## MgAgAs-type TiPtGe
RS-DDH results
theoretical widest gap in the density of states around EF: 1.312 eV
theoretical E_gap (HOMO-LUMO): 1.312 eV